formula	symmetry	case	theory	remark	result
Sr3WO6	R-3	La on Sr's site	r²SCAN with HSE06 band edges	further charges may be stable	E(+1/0) - E_VBM 3.75 eV; donor ionization energy (+1/0) 0.98 eV
Ca2 O7 V2	#12	point defect F_O, 4i, frac. coords. 0.39 0 0.71, growth conditions minimizing the defect's E_form	r²SCAN with HSE06 band edges	further charges may be stable	defect formation energy at mid-gap 0.18 eV
monoclinic HfO2	P21/c	Lu on Hf's site next to Sc on Hf's site	hybrid DFT (HSE06)	the host may rearrange around Lu_Hf–Sc_Hf(+1)	E(+1/0) - E_VBM 0.49 eV; donor ionization energy (+1/0) 5.19 eV
wurtzite ZnO	P63mc	N on O's site next to Sn on Zn's site	hybrid DFT (HSE06)	-	binding energy Eb (Fermi level in the middle of the gap, positive if bound) 1.81 eV; binding energy Eb (Fermi level at the conduction band minimum, positive if bound) 1.72 eV; binding energy Eb (neutral pair from neutral constituents, positive if bound) 2.85 eV
RbIO3	R3m	(11-20) surface, ending in O over RbIO	DFT (r2SCAN)	-	calculated energy gap at the surface 3.23 eV
Ge5 Si11	#8	point defect Hᵢ	r²SCAN with HSE06 band edges	-	0–0 transition energy for electron capture starting from charge state 0 0.67 eV; reorganisation energy λ for electron capture by a centre of charge 0 0.16 eV; mean phonon energy ħω for electron capture at q = 0 69 meV; classical activation energy for non-radiative electron capture by a centre of charge 0 0.42 eV; peak photon energy emitted if electron capture by the 0 charge state is radiative 0.51 eV; emission bandwidth at 300 K for electron capture by a center of charge 0 0.26 eV
Cu1 Si1 Y1(0001) slab	#194	top layer half a layer of Y, then CuSi	DFT (r2SCAN)	-	Y surface-atom displacement along the outward normal, referenced to the slab center -0.34 angstrom
Rb3BiSe3	P213	(210) surface, ending in Bi over Rb	r²SCAN+rVV10	-	calculated energy gap at the surface 1.11 eV
tetragonal LaVO4	I41/amd	interstitial H	r²SCAN with HSE06 band edges	-	zero-phonon energy for hole capture at a centre of charge 0 3.55 eV; dFC (hole capture, initial charge state 0) 1.16 eV; mean phonon energy Eph for capture of a hole by the 0 charge state 80 meV; lower bound on the HR factor for hole capture at charge 0 14.6; classical nonradiative hole-trapping barrier (defect charge 0 before capture) 1.22 eV; PL peak position for radiative hole capture by the 0 charge state 2.39 eV
orthorhombic MgSiN₂	-	point defect N_Si	hybrid DFT (HSE06)	-	E(+1/0) - E_VBM 1.86 eV; donor ionization energy (+1/0) 3.67 eV; acceptor ionization energy (0/-1) 2.83 eV; E_CBM - E(0/-1) 2.70 eV
Ag2 Sr5 Zn1(1 1 0) slab	#140	top layer half a layer of Sr₂Zn₂, then 2 Sr	DFT (r2SCAN)	-	directionally averaged tensile surface stress 0.3 N/m
CsSnSe3	P-1	-	r²SCAN+rVV10 with HSE06 band edges	-	n-type Fermi-level limit below the conduction band edge -0.15 eV
Al1 As1	-	Mg interstitial migration, charge state +2	hybrid DFT (HSE06)	-	ΔEm for 3D migration 1.04 eV
Ni3Ti-type ZrPd₃	-	dilute Si impurity	DFT (r2SCAN)	it replaces Zr	heat of solution ΔH_sol at the solubility limit 1.13 eV; misfit volume ΔV -6.9 Å³ per solute atom
Ga1 In1 O4 Zn1	#10	(Al_Zn + Li_Zn) complex, ordered arrangement of the alloy atoms	DFT (r2SCAN)	-	binding energy Eb ((Al_Zn-Li_Zn) (q = 0) from Al_Zn (q = +1) + Li_Zn (q = -1), positive if bound) 0.47 eV
Cl1 Re3 Se4	#2	-	r²SCAN+rVV10	-	energy of exfoliation 22.4 meV/Å²; E_exf per atom 61 meV atom⁻¹; ionization potential (IP) of the isolated layer 6.68 eV